Computed values

| Compound | System | Theory | Remark | Result |
|---|---|---|---|---|
| the reaction Al(CH3)ClI* → Al(CH3)Cl* + I* on Al-terminated Al3Ti(110) | - | harmonic transition-state theory on RPBE//rev-vdW-DF2 | - | log10 of the forward rate constant in s⁻¹ (200 °C) 11.9; log10 of the forward rate constant in s⁻¹ (300 °C) 12.0; log10 of the forward rate constant in s⁻¹ (400 °C) 12.0; log10 of the backward rate constant in s⁻¹ (300 °C, per site at unit coverages) 11.3; log10 of the reaction probability per collision from the gas (300 °C) 0.0 |
| c-In2O3 | Cr substitutional on In, charge +1, spin 1, on the In site with 6 O at a mean 2.19 Å, about C2 symmetry, nucleus: In with 6 O at 2.13 to 2.26 Å, 3.33 Å from the atom with the most spin, mean of 2 alike | DFT-HSE06 | - | net spin on the atom (in its Voronoi cell) 0.005 electrons; net s spin on the atom (in its PAW sphere) 0.003 electrons; net p spin on the atom (in its PAW sphere) 0.003 electrons |
| a-InGaZnO4 | O atom (neighbours Ga at 1.85 Å (which has 5 O), In at 2.08 Å (4 O), In at 2.10 Å (6 O); 3.79 Å from the defect) at an O vacancy (charge 0; the missing O was bonded to 3 In and 1 Ga; nearest metals In at 1.9 Å, In at 2.0 Å, In at 2.5 Å, Ga at 2.5 Å and Ga at 2.9 Å), broadened by 1 eV, energy scale aligned to the experimental peak of ZnO | LAK with a full core hole on r2SCAN geometries | such values missed their lab check; a learned potential made the glass | onset of the O K-edge absorption (where the cross-section reaches 0.25 Mb) 532.21 eV; centroid of the O K-edge absorption (over 528 to 548 eV) 538.81 eV; peak energy of the O K-edge absorption (1st of 4 peaks) 534.3 eV; peak energy of the O K-edge absorption (2nd of 4 peaks) 537.1 eV; peak energy of the O K-edge absorption (3rd of 4 peaks) 539.5 eV; peak energy of the O K-edge absorption (4th of 4 peaks) 542.7 eV |
| Si-I | Se–vacancy pair, charge +1, spin 1/2, about Cs symmetry, nucleus: Si with 4 Si at 2.35 to 2.36 Å, 3.83 Å from the atom with the most spin, mean of 2 alike | PBEsol on HSE06 geometries | the isotropic part lacks core polarization | isotropic ²⁹Si hyperfine coupling a -24.1 MHz; axial ²⁹Si hyperfine coupling b (A∥ = a + 2b) -4.22 MHz |
| free pair of neutral selenium and bromine atoms | head-on impact, CM-frame energies, lowest electronic state obtained | scalar-relativistic LDA | not checked against measurements | distance of closest approach (at 1000 eV) 0.611 Å; distance of closest approach (at 3000 eV) 0.4265 Å |
| reaction CHCHCHCHCHO* + O* → CHCHCCHCHO* + OH* on the Cu(111) surface | - | rev-vdW-DF2 | not checked against measurements | reaction energy (each species adsorbed separately) -0.13 eV |
| amorphous In-Ga-Zn-O (In:Ga:Zn = 4:1:1) | In atom (neighbours O at 2.09, 2.10, 2.12, 2.16 and 2.22 Å; nearest metal Zn at 3.12 Å; 2.29 Å from the defect) at an O vacancy (charge +2; the missing O was bonded to 4 In; nearest metals In at 2.3 Å, In at 2.3 Å, In at 2.5 Å, In at 2.6 Å and Ga at 3.7 Å) | LAK ΔSCF on r2SCAN geometries | not checked against measurements; a learned potential made the glass; without the cell's charged background, about 0.2 eV higher per unit of positive charge | core-level In 3d binding-energy shift (relative to its element's mean in the defect-free film) 0.44 eV |
| clean (100)-oriented TiN surface | reaction [C5H7O2]* + Mo(PhEt)2 → [C5H7O2]Mo(PhEt)* + PhEt (Mo(PhEt)2 = bis(ethylbenzene)molybdenum) at a full inhibitor layer of acetylacetone (enol) (bound by Hacac → C5H7O2* + ½ H2; 3.4 per nm²), less one molecule per cell,, A = 1.78 nm² per cell | r2SCAN+rVV10 | not checked against measurements | reaction energy (from the separated reactants to the adsorbed products) 0.21 eV; reaction energy (from the separated reactants to the separated products) 0.65 eV |
| thermal ALD of IrSi on Si-terminated IrSi(011) (axes b < a < c) from IrF6, then Si2Cl6, then H2 | doses: 10 Pa for 2 s then 100 Pa for 10 s then 100 Pa for 10 s, with 5 s purges | a mean-field microkinetic model on RPBE//rev-vdW-DF2 (worse than guessing on published processes) | this model missed its lab check; saturation is unsure, as dense layers rebuild the surface; no growth of IrSi; that may be false, as this functional puts deposition too far uphill | net Ir growth per cycle (100 °C) 0.00 atoms/nm²; net Si growth per cycle (100 °C) 0.00 atoms/nm² |
| saddle point for the gas-phase WCl6 + SiH2Cl2 → WHCl5 + SiHCl3 ligand-exchange reaction | reaction path with spin multiplicity 1 | ωB97X-D3(BJ) | - | magnitude of the imaginary frequency 62 cm-1; W-Si distance (additional bond between the two reactants) 3.17 Å; W-Si Mayer bond order (additional bond between the two reactants) 0.14; total Hirshfeld charge on the first reactant's atoms -0.03 e |
| interstitial H near the monoclinic HfO2(001)/amorphous SiO2 interface | within amorphous SiO2, 0.9 Å off interface 1, attached to 1 O in charge state q = +1, to 1 Si in charge state q = -1 | DFT-r2SCAN | one site in one model; one charge is only metastable; the H stays a proton, with its electrons on the stack's own atoms; the same calculation in HSE06 missed its lab check | transition level above valence band of monoclinic HfO2 (+1/0) 4.97 eV |
| Si–Cl bond scission by OH⁻(aq) in the SiH(SiH3)2–Cl cluster representing a halogen-etched Si surface | 3 extra explicit H2O, [etchant] = 1 M, direct route, no adduct | ωB97M-V/SMD//B3LYP-D4 | this method missed its lab check; rough, as its top isn't a saddle | gas-phase electronic part of the Gibbs energy barrier at 25 °C -48.8 kJ/mol; continuum solvation part of the Gibbs energy barrier at 25 °C 22.7 kJ/mol; zero-point part of the Gibbs energy barrier at 25 °C 10.0 kJ/mol; thermal enthalpy part of the Gibbs energy barrier at 25 °C -0.4 kJ/mol; entropic (-TΔS) part of the Gibbs energy barrier at 25 °C 52.6 kJ/mol |
| gas-phase dissociative electron attachment e⁻ + Ta(O)Me3 → TaMe3 + O⁻ | - | PBE0-D3(BJ)//ωB97X-D3(BJ) | not checked against measurements; a ground state's spin is unsure | thermochemical threshold energy at 0 K 7.16 eV |
| amorphous In-Ga-Zn-O (In:Ga:Zn = 1:3:2) | Zn atom (bonded to 4 O; 3.46 Å from the defect) at an O vacancy holding one H (charge -1; as H on metal; the missing O was bonded to 2 Ga and 1 Zn; nearest metals Zn at 1.2 Å, Ga at 1.8 Å, Ga at 2.2 Å, Zn at 3.1 Å and Zn at 3.6 Å) | DFT-r2SCAN | not checked against measurements; a learned potential made the glass; metals trap two of the electrons, and in HSE06 such forms are almost never as stable as charge +1; includes a lasting rearrangement of the glass; without the cell's charged background, about 0.2 eV higher per unit of positive charge; with the core hole its sign may differ | initial-state Zn 1s binding-energy shift (relative to its element's mean in the defect-free film) -0.02 eV; initial-state Zn 1s binding-energy shift (relative to the same atom without the defect) 0.02 eV |
| the aqueous half-reaction [VO2F2]⁻ + H2O + H⁺ + e⁻ ⇌ [VOF2(OH)(H2O)]⁻ | - | PBE0-D3(BJ)/SMD//B3LYP-D4 with no outer waters | the same calculation in ωB97M-V/SMD missed its lab check; the method's mean absolute error on like measurements is 0.38 V | standard reduction potential vs SHE 0.43 V |
| free pair of neutral fluorine and tantalum atoms | ΔE = E_pair − ΣE_atom, lowest electronic state identified | scalar-relativistic CCSD(T) | not checked against measurements | interaction energy (0.5 Å apart) 949.2 eV; interaction energy (0.6 Å apart) 514.5 eV; interaction energy (0.7 Å apart) 284.8 eV |